SnCu₂Zr (space group P6₃/mmc), biaxial ε_∥ = -2.4%, (0001) plane by r2SCAN => cell volume per atom 16 Å³/atom
ordered Ca₂AsCl₀.₅I₀.₅ (space group R3m), R3m ordering, 20% unlike pairs by PBEsol => cell volume per atom 28 Å³/atom